MoWReS5Se, sheet by WC (remark: doubtful: it includes the strain energy of another functional's geometry) => alloy formation energy referenced to the corresponding Mo$_2$ReS$_5$Se and W$_2$ReS$_5$Se sheets 4.933 meV per atom